Calculated properties

With PBEsol on r2SCAN geometries, we obtain for Al on W's site at the top of the slip by 1/2[11-1] on (112) in W in Im-3m (remark: not checked against measurements) a ΔE_seg (site adjacent to the fault plane, nearest position, negative = segregation favored) of -0.611 eV. With HSE06 on r2SCAN geometries, we obtain for a Zn atom (bonded to 4 O; 3.93 Å from the defect) at interstitial H (charge -1; as H on metal; nearest metals In at 1.7 Å, Ga at 3.1 Å, Ga at 3.5 Å, Zn at 3.7 Å and Ga at 3.7 Å) in amorphous InGaZnO4 with a low mass density of 5.24 g cm⁻³ (remark: such values missed their lab check; a learned potential made the glass; usually not the lowest form at this charge) a ⁶⁷Zn quadrupolar coupling constant C_Q of 28.4 MHz. With RPBE on rescaled rev-vdW-DF2 geometries, we obtain for Cl in place of one Co atom 2.1 Å below the Al/Co-terminated CoAl(110) surface (Cl relaxes off the site) (remark: the same calculation in rev-vdW-DF2 missed its lab check on pure metals) a substitutional defect formation energy E_f (Cl source: gaseous HCl − ½ H2, Co sink: ferromagnetic solid Co) of 4.16 eV and a segregation energy relative to the equivalent site 4.1 Å below the surface (negative if this site is favored) of -1.18 eV. Calculations on the etch reaction Ru(s) + 3 HCOOH(g) → Ru(HCOO)3(g) + 1.5 H2(g) of bulk ruthenium in P63/mmc with rev-vdW-DF2//r2SCAN+rVV10 (remark: only r2SCAN+rVV10 has a lab check's verdict) yield a total reaction energy per atom removed of 2.62 eV. Calculations on the etch step (*NH)(*O)2SiF + HF(g) → (*O)2SiF2···*NH2 (HF adding across the Si-N back bond; NH in place of one of the site's O neighbours) on SiO2(101) (α-cristobalite) with a surface hydroxyl density of 4.9 nm⁻² in the form of single silanols (1.63 nm² cell) with RPBE//r2SCAN+rVV10 (remark: not checked against measurements) yield an E_ads of the reactant prior to reaction (more negative = stronger binding) of -0.26 eV, a ΔE_rxn (separated reactants → product) of 0.14 eV and a reaction energy from the separated reactants to the product, at the best site found of 0.01 eV. Calculations on the gas-phase dissociation YMe2(OH) → YMe2 + OH with B2GP-PLYP-D3(BJ)//ωB97X-D3(BJ) (remark: not checked against measurements) yield a bond dissociation energy (BDE) at 0 K of 5.41 eV. With DD-RSH-CAM, we obtain for interstitial N in rhombohedral YOF in R-3m (remark: a lower state may be missing; a further charge may be stable; the carriers may be the host's own; a charge may not be stable; this method missed its lab check) a most positive stable charge of 3 e. Calculations on the gas-phase formation of CH3Si(CH3)2SiH3 and H2 from SiH(CH3)3 and SiH4 by silylation with r2SCAN-D4//ωB97X-D3(BJ) (remark: not checked against measurements) yield an enthalpy of the singlet transition state relative to the separated reactants at 298 K of 274.8 kJ/mol. With harmonic transition-state theory on optB88-vdW//rev-vdW-DF2, we obtain for the reaction CH2NH* → CH2N* + H* on Mo(321) (remark: the same calculation in rev-vdW-DF2 missed its lab check on barriers) a log10 of the forward rate constant in s⁻¹ at 200 °C of 4.4, a log10 of the forward rate constant in s⁻¹ at 300 °C of 5.9, a log10 of the forward rate constant in s⁻¹ at 400 °C of 7.0, a 300 °C reverse rate constant per site at unit coverages, log10(k/s⁻¹) of -2.4 and a log10 of the reactive sticking coefficient at 300 °C of 0.0. With HSE06 ΔSCF, we obtain for a Si atom (bonded to 3 O at 1.63 to 1.65 Å; 1.4 Å from the defect's centre; 3.6 Å into the amorphous SiO2 from the interface at the Ga face (0001) of GaN) at an O vacancy (charge 0; 3.6 Å into the amorphous SiO2 from the interface at the Ga face (0001) of GaN) in a stack of SiO2/GaN structure with polar interfaces (remark: atoms' shifts narrowly missed their lab check; one small model of the interface; the frozen core made Si's shifts 12% too large in test molecules) a Si 2p binding energy shift with respect to the same atom without the defect of -0.84 eV. With r2SCAN+rVV10, we obtain for the etch step (*Si)SiI3 → *SiI + SiI2(g) (SiI2 leaving) on H/Si(111) at a coverage of one H on every top-layer Si atom (1.15 nm² cell) a zero-point correction to the activation barrier of -0.03 eV and a zero-point correction to the reaction energy (to the separated products) of -0.04 eV. Calculations on gaseous Sn(iPr)(NMe2)2 (name: bis(dimethylamido)(isopropyl)tin) with ωB97M-V without VV10//ωB97X-D3(BJ) (remark: not checked against measurements) yield an isotropic static electronic polarizability of 24.2 Å3.